DFT results

coincidence interface of Al(111) with Al2-terminated α-Al2O3(0001), commensurate 3:1 interface supercell, rotated 30°, Al2O3 strained 2.8%/2.8%; RPBE (remark: not checked against measurements; an idealized interface; the interface's composition is only metastable); energy per unit area to cleave the Al just behind its interfacial layer: 1.37 J/m2